Cs2LiCrS4 in #70 by r2SCAN+rVV10 → Cs-site Vzz -8.19 ×10²¹ V/m², asymmetry parameter of the electric field gradient at Cs 0.94, magnitude of the Cs quadrupole coupling constant 0.679 MHz, maximum cesium nuclear quadrupole resonance (NQR) frequency 0.132 MHz, Li-site Vzz -0.04 ×10²¹ V/m², asymmetry parameter of the electric field gradient at Li 0.39
Ca2YNbO6 in #12 by DFT (r2SCAN) → Nb-site Vzz -2.26 ×10²¹ V/m², asymmetry parameter of the electric field gradient at Nb 0.02, magnitude of the Nb quadrupole coupling constant 17.5 MHz, maximum niobium nuclear quadrupole resonance (NQR) frequency 2.91 MHz
VRuRh4 in #65 by DFT (r2SCAN) → V-site Vzz 0.48 ×10²¹ V/m², asymmetry parameter of the electric field gradient at V 0.46, magnitude of the V quadrupole coupling constant 0.609 MHz, maximum vanadium nuclear quadrupole resonance (NQR) frequency 0.128 MHz, Ru-site Vzz -2.96 ×10²¹ V/m², asymmetry parameter of the electric field gradient at Ru 0.28
C13H14N4O3S in P-1 by r2SCAN+rVV10 → S-site Vzz 2.05 ×10²¹ V/m², asymmetry parameter of the electric field gradient at S 0.41, magnitude of the S quadrupole coupling constant 3.44 MHz, maximum sulfur nuclear quadrupole resonance (NQR) frequency 1.77 MHz